a-SiO2 with a surface OH coverage of 4.1 per nm², (cyclopentadienyl)trimethoxohafnium adsorbed on a full inhibitor layer of (dimethylamino)trimethylsilane (bound by SiMe3(NMe2) + H* → SiC3H9* + C2H7N; 2.8 per nm²), slab cell with a surface area of 1.45 nm² by r2SCAN+rVV10 (remark: not checked against measurements; one patch of a glass that a learned potential made; the slab has a lower form) -> molecular adsorption energy (negative if bound) -0.74 eV